Computed values

Formula  Symmetry  System  Method  Remark  Result
pristine (100) face of TiC  -  ordered monolayer of the amine C12H27N (R-NH2 → RNH2*, R = dodecyl), 4.29 molecules per square nanometre, with 2 in the computational cell  rev-vdW-DF2  this kind of calculation missed its lab check; such tilts were far too large  average cant angle of the tails, measured from the surface normal 41 °
amorphous indium gallium zinc oxide with an atomic ratio of In:Ga:Zn = 2:3:1  -  Ga atom (bonded to 5 O; 2.83 Å from the defect) at interstitial H (charge +1; as a hydroxyl; nearest metals Ga at 2.4 Å, In at 2.5 Å, Ga at 2.5 Å, Ga at 2.8 Å and Ga at 3.0 Å)  HSE06 on r²SCAN geometries  such values missed their lab check; a learned potential made the glass; includes a lasting rearrangement of the glass  ⁷¹Ga C_Q -7.0 MHz
C_O-H complex near the a-SiO₂/a-InGaZnO₄ interface  -  a-SiO₂ side of interface 1, d = 1.2 Å  hybrid DFT (HSE06)  one site in one model; this method missed its lab check  C-13 isotropic hyperfine constant (A_iso) on the maximum-spin atom, charge state 0 49.8 MHz
protolysis reaction PtCl₂(CO)₂(g) + (CH₃)₂NNH₂(g) → Pt(CH₃N(CH₃)NH)Cl(CO)₂(g) + HCl(g)  -  -  ωB97M-V//ωB97X-D3(BJ)  -  κ_Eckart (highest TS, 100 °C) 1; κ_Eckart (highest TS, 200 °C) 1; κ_Eckart (highest TS, 300 °C) 1; κ_Eckart (highest TS, 400 °C) 1
clean (010) surface of β-Ga₂O₃  -  Hf atom (bonded to 4 Cl, and to 2 O of the surface) of intact adsorbed HfCl4, surface coverage 0.73 nm⁻²  PBEsol ΔSCF on r²SCAN+rVV10 geometries  not checked against measurements; the surface is metastable, as it has a lower form; at best metastable, as a reacted form is lower; a bond of the surface opens; less sure for a transition metal in a compound  Hf 4f7/2 CLS relative to Hf coordinated to 4 Cl in an isolated HfCl₄ molecule -1.25 eV
amorphous Ti₃₅Al₁₅N₅₀ with one Ti atom replaced by Sn  -  site-averaged  PBEsol on r²SCAN geometries  not checked against measurements; a learned potential made the glass  site-substitution energy against elemental bulk Sn and Ti 4.19 eV
P/W(110) penetration TS  -  areal density 1.8 P nm⁻², hop between the lowest-energy on-surface site and the lowest-energy site 2.15–4.3 Å beneath the surface  rev-vdW-DF2  the saddle leads to a state with a displaced host atom  wavenumber ν̃ of the lower of two localised P modes across the path in a static lattice 417 1/cm; P vib. freq. (fixed host, higher of 2 modes ⊥ to path) 659 1/cm
gaseous BH2(SMe)  -  name: (methanethiolato)borane  binary-encounter-Bethe (BEB) theory on G0W0 levels//ωB97X-D3(BJ)  not checked against measurements  σ_ion (total, electron impact, 12 eV) 0.368 Å²; σ_ion (total, electron impact, 15 eV) 1.48 Å²; σ_ion (total, electron impact, 20 eV) 3.83 Å²; σ_ion (total, electron impact, 30 eV) 7.07 Å²; σ_ion (total, electron impact, 50 eV) 9.38 Å²; σ_ion (total, electron impact, 70 eV) 9.67 Å²
SiHCl3 adsorbed on Si-terminated tetragonal MoSi2(112) precovered with 2.4 (CH3)3CN per nm²  -  1.65 nm² cell  rev-vdW-DF2  -  chlorine–silicon bond length in the adsorbate 2.05 Å; silicon–hydrogen bond length in the adsorbate 1.48 Å
o-hafnium dioxide  Pca2₁, orthorhombic  titanium on the hafnium site paired with a hydrogen interstitial, charge -3, spin 1, about C1 symmetry, nucleus: Ti with 7 O at 2.18 to 2.41 Å, part of the defect and with the most spin  hybrid DFT (HSE06)  transition-metal guests' couplings missed their lab check; much of the isotropic part may be the PAW potential's error; the electron may be partly the host's own; the orbital term is left out, and may be large  smallest-magnitude principal value of the ⁴⁷Ti hyperfine tensor 37.8 MHz; ⁴⁷Ti principal hyperfine coupling constant (intermediate in magnitude) 42.4 MHz; largest-magnitude principal value of the ⁴⁷Ti hyperfine tensor 45.3 MHz; core correction A1c to the isotropic ⁴⁷Ti HFCC 52.0 MHz
Ta in place of Hf paired with N in place of O at the 180° domain wall on (100) in polar orthorhombic (Pca21) HfO2  -  with the tetragonal pattern reversed and the polar layers in register, charge 0, defect at (0, 0, 0) and (0.25, -0.25, 0.25) of the non-polar parent's cell, 3-fold O site, one defect per 51 Å² of wall, wall moving with oxygen crossing the cation plane  HSE06 on r²SCAN+rVV10 geometries  not checked against measurements  Eb of the pristine domain wall (same wall area) 0.097 eV
cobalt  P6₃/mmc, hexagonal  [10-10] tensile deformation with full transverse and shear relaxation  DFT (PBEsol)  -  transverse strain along [-12-10] at 1% tensile strain -0.4 %; transverse strain along [-12-10] at 2.5% tensile strain -0.9 %; transverse strain along [-12-10] at 5% tensile strain -1.6 %; transverse strain along [-12-10] at 7.5% tensile strain -2.2 %; transverse strain along [-12-10] at 10% tensile strain -2.5 %
GeSe₂ (amorphous)  -  reaction Ge-Se + HCl → Ge-Cl + H-Se of one molecule with one Ge-Se bond, scission of one 2.4 Å bond chosen for its low-energy product, with 4 Se around the attacked germanium and 2 Ge subtending 79° at the leaving selenium  transition-state theory on r²SCAN+rVV10  not checked against measurements; a learned potential made the glass; the highest of 3 saddles; no tunnelling or back reaction  log10 of the frequency factor in s⁻¹ at 900 °C, zero-point term included 12.1
silicon-I  -  potassium at a substitutional site, uncharged, unpaired electrons: 1, K shifted off its ideal site, 1E20 defects per cm³  r²SCAN + T-matrix and Boltzmann transport  this method missed its lab check; leaves out scattering by the defect's spin or reorientation; rough, as an atom is too loosely held to be harmonic  reduction in lattice thermal conductivity at 300 K 68 %; additional thermal resistivity at 300 K 13 m K/kW
AlH(CH₃)₂* dissociation to Al(CH₃)₂* and H* on the Al/Sc-terminated Al₃Sc(111) surface with 10.3 preadsorbed Sc atoms per nm²  -  A = 1.16 nm²  optB88-vdW//rev-vdW-DF2  the same calculation in rev-vdW-DF2 missed its lab check on clean surfaces' barriers; the clean surface was searched harder than the layer; the clean surface's value is doubtful  change in transition-state energy from the clean surface, with both energies relative to the gas -0.95 eV
N_O near the a-Al₂O₃/a-InGaZn₄O₇ interface  -  4-coordinated site (all Al) in amorphous Al₂O₃, 2.3 Å away from interface 1  TASK  one site in one model; one charge is only metastable; the glass itself may hold the carrier; includes a wider rearrangement of the stack; not converged with the cell's size; the same calculation in HSE06 missed its lab check  E(+5/+4) − EV, with EV of amorphous InGaZn₄O₇ -0.43 eV
amorphous indium gallium zinc oxide with an atomic ratio of In:Ga:Zn = 1:2:1  -  O atom (bonded to 1 In, 1 Ga and 2 Zn; 3.92 Å from the defect) at interstitial H (charge -1; as H on metal; nearest metals Ga at 1.6 Å, Ga at 1.8 Å, Ga at 2.8 Å, In at 3.0 Å and Ga at 3.2 Å)  HSE06 on r²SCAN geometries  such values missed their lab check; a learned potential made the glass; usually not the lowest form at this charge  C_Q (e²qQ/h) of ¹⁷O -2.56 MHz
pristine (110) facet of rutile-type TiO₂  -  C atom (in C5H7O2; bonded to O and 2 C; one of 2 alike) of reacted acetylacetone (enol) (split into C5H7O2 (on Ti) and H (on O)), surface coverage 0.87 nm⁻²  r²SCAN ΔSCF on r²SCAN+rVV10 geometries  not checked against measurements; other products may be lower  C 1s XPS binding-energy shift w.r.t. C bonded to O and 2 C in gas-phase 2,4-pentanedione (Hacac), bond lengths C-O 1.25 Å and C-C 1.43 to 1.50 Å 0.02 eV; initial-state part of the C 1s shift (relative to C bonded to O and 2 C in gaseous Hacac, C-O 1.25 Å, C-C 1.43 to 1.50 Å) 1.72 eV; final-state (screening) part of the C 1s shift (relative to C bonded to O and 2 C in gaseous Hacac, C-O 1.25 Å, C-C 1.43 to 1.50 Å) -1.70 eV
α-cristobalite SiO₂(101) surface with 4.9 single silanol groups/nm²  -  reaction O-H* + GaCl3 → O-GaCl2* + HCl (first ligand exchange), simulation cell of area 1.63 nm²  transition-state theory on HSE06-D3(BJ)//r²SCAN+rVV10 with a CCSD(T) cluster correction  r2SCAN+rVV10 missed its lab check on barriers  log10(r/s⁻¹) per free site from the gas at 1 Torr and 300 °C 4.4; log10(r/s⁻¹) per free site from the gas at 1 Torr and 400 °C 3.8; base-10 log of the elementary-step rate constant, in s⁻¹, from the adsorbed initial state at 100 °C 1.5; base-10 log of the elementary-step rate constant, in s⁻¹, from the adsorbed initial state at 200 °C 3.7; base-10 log of the elementary-step rate constant, in s⁻¹, from the adsorbed initial state at 300 °C 5.2; base-10 log of the elementary-step rate constant, in s⁻¹, from the adsorbed initial state at 400 °C 6.3
reaction of AlCl₂F with HF to form AlClF₂ and HCl in the gas phase  -  -  transition-state theory with Eckart tunneling on r²SCAN-D4//ωB97X-D3(BJ)  the same calculation in ωB97M-V missed its lab check on rates; in ωB97M-V at 300 °C it's limited by collisions, so only an upper bound; overstated, as the saddle lies below the reactants  log10 of the high-pressure-limit rate constant (cm³ molecule⁻¹ s⁻¹) at 100 °C -9.3; log10 of the high-pressure-limit rate constant (cm³ molecule⁻¹ s⁻¹) at 200 °C -9.2; log10 of the high-pressure-limit rate constant (cm³ molecule⁻¹ s⁻¹) at 300 °C -9.2; log10 of the high-pressure-limit rate constant (cm³ molecule⁻¹ s⁻¹) at 400 °C -9.2
alpha-aluminium oxide  R-3c, rhombohedral  mercury on the aluminum site, spin magnetic moments of 1 and 0 μB in charge states 0 and -1, respectively  r²SCAN + one-dimensional multiphonon theory with HSE06 coupling  the carrier changes its orbital on the way; from an extrapolated curve; other routes probably dominate; such values missed their lab check badly, and real capture can be far faster  direct NMP hole capture cross section, 300 K, charge state -1 1.3e-17 cm²
alpha-germanium  -  manganese at a substitutional site, at the measured lattice, charge -1, spin 2, about Cs symmetry, nucleus: Ge with 4 Ge at 2.43 to 2.45 Å, 4.04 Å from the atom with the most spin  hybrid DFT (HSE06)  the isotropic part lacks core polarization  ⁷³Ge A-tensor principal component with the smallest absolute value -3.40 MHz; ⁷³Ge A-tensor principal component (second largest in magnitude) -3.62 MHz; germanium-73 hyperfine interaction along the principal axis of strongest coupling -4.00 MHz
a-InZnO (In:Zn = 1:2)  -  O atom (bonded to 2 In and 2 Zn at 2.07 to 2.17 Å), quenched sample no. 7, free of defects  LAK on r²SCAN geometries  such values missed their lab check; a learned potential made the glass  C_Q (e²qQ/h) of ¹⁷O 2.35 MHz
otherwise bare AlSb(110)  -  reaction Cl* + H* → HCl(g) (recombinative desorption) at two top atoms that face each other across a trough (Al-Cl and Sb-H), surface supercell of 1.61 nm²  r²SCAN+rVV10  this method missed its lab check on barriers; a lower path may exist; no saddle was found  activation barrier 1.37 eV
amorphous indium gallium zinc oxide with an atomic ratio of In:Ga:Zn = 2:1:3  -  O atom (bonded to 2 In and 1 Ga; 3.77 Å from the defect) at interstitial H (charge -1; as H on metal; nearest metals Zn at 1.7 Å, Ga at 1.8 Å, In at 2.6 Å, Ga at 3.0 Å and Zn at 3.0 Å)  LAK on r²SCAN geometries  such values missed their lab check; a learned potential made the glass; usually not the lowest form at this charge  C_Q (e²qQ/h) of ¹⁷O 4.69 MHz
Si on Hf's site near the interface of amorphous HfO2 on amorphous In3GaZn2O8  -  0.2 Å into the amorphous In3GaZn2O8 from interface 1, at a site bonded to 6 O  hybrid DFT (HSE06)  one site in one model; shallow levels aren't counted; includes a wider rearrangement of the stack  equilibrium charge state for EF = E_VBM of a-In₃GaZn₂O₈ 2 e; charge state of lowest formation energy at the conduction band minimum of amorphous In₃GaZn₂O₈ 0.00 e
a-GaZnO (Ga:Zn = 1:2)  -  O atom (neighbours Ga at 1.85 Å (which has 4 O), Zn at 1.93 Å (4 O), Zn at 1.94 Å (4 O)), non-defective cell, melt-quench realization 7, spectrum broadened by 1 eV, photon energies calibrated using the experimental ZnO peak  r²SCAN with half a core hole  such values missed their lab check; a learned potential made the glass  onset energy of the oxygen K-edge NEXAFS spectrum at the 0.25 Mb level 532.20 eV; O K-edge XAS centroid (528–548 eV) 538.82 eV; O K-edge XAS peak position (1st of 2 peaks) 536.7 eV; O K-edge XAS peak position (peak 2 of 2) 542.0 eV
Si-Cl hydrolysis of Si(SiH₃)₃-Cl by H2O (halogen-etched Si cluster model, aqueous)  -  no extra explicit H2O, [etchant] = 1 M, direct route, no adduct  ωB97M-V/SMD//B3LYP-D4  this method missed its lab check; the change with temperature is unreliable  overall free-energy barrier ΔG‡ (80 °C, largest climb from the reactants or any earlier minimum) 109.7 kJ/mol; log10 of the pseudo-first-order Eyring rate constant per bond in s⁻¹ at 80 °C in pure water -3.4; overall free-energy barrier ΔG‡ (160 °C, largest climb from the reactants or any earlier minimum) 117.1 kJ/mol; log10 of the pseudo-first-order Eyring rate constant per bond in s⁻¹ at 160 °C in pure water -1.2
4H-silicon carbide  -  boron on the silicon site paired with a silicon monovacancy, lowest-energy configuration for each charge state  DFT (r2SCAN)  the spin is unsure; the pair may not be bound; its two charges lie on unlike sites or axes; not checked against measurements  trap level Et − Ev (2-/3-) 2.29 eV; pressure coefficient of ε(-2/-3) − EV 9 meV/GPa; rate of change with pressure of EC − ET for the (-2/-3) level -7 meV/GPa
the reaction SiH2I2* → SiHI2* + H* on Si-terminated PtSi(011) (axes b < a < c) precovered with 3.8 CH3 per nm²  -  1.58 nm² cell  harmonic transition-state theory on optB88-vdW//rev-vdW-DF2  the same calculation in rev-vdW-DF2 missed its lab check on clean surfaces' barriers  log10 of the rate constant of the forward reaction in s⁻¹ at 200 °C 9.7; log10 of the rate constant of the forward reaction in s⁻¹ at 300 °C 10.1; log10 of the rate constant of the forward reaction in s⁻¹ at 400 °C 10.4; log10(k_rev/s⁻¹) at 300 °C, per site at unit coverages -0.8
boron nitride  F-43m, cubic  zinc on the boron site, charge +1, spin 1, about C3v symmetry, nucleus: B with 4 N at 1.54 to 1.57 Å, 1.54 Å from the atom with the most spin, mean of 6 alike  hybrid DFT (HSE06)  in a test radical the isotropic part was over 25% off the all-electron value  isotropic hyperfine parameter a for ¹¹B -7.00 MHz; ¹¹B anisotropic hyperfine constant b (A∥ = a + 2b) 0.87 MHz
gaseous Hf(vinyl)4  -  name: tetravinylhafnium  binary-encounter-Bethe (BEB) theory on G0W0 levels//ωB97X-D3(BJ)  not checked against measurements  Maxwell-averaged electron ionisation rate coefficient ⟨σv⟩ at Te = 2 eV 1e-15 m³/s; Maxwell-averaged electron ionisation rate coefficient ⟨σv⟩ at Te = 3 eV 7.5e-15 m³/s; Maxwell-averaged electron ionisation rate coefficient ⟨σv⟩ at Te = 5 eV 4.4e-14 m³/s; Maxwell-averaged electron ionisation rate coefficient ⟨σv⟩ at Te = 10 eV 2.1e-13 m³/s